First-principles data

According to LDA, CuAu-ordered InGaSb2 (P-4m2) (+2% biaxial strain in the (001) plane, other dimensions held) (remark: without LO-TO splitting) has a highest phonon wavenumber at q = 0 (without LO–TO splitting) of 193 cm⁻¹.
According to GGA-PBEsol, cubic CdSe (F-43m, No. 216) (at 8 GPa) (remark: without LO-TO splitting) has a highest phonon wavenumber at q = 0 (without LO–TO splitting) of 204 cm⁻¹. As measured, CdSe (zincblende, F-43m) at ambient pressure has a zone-centre TO phonon of 169 cm⁻¹ (300 K).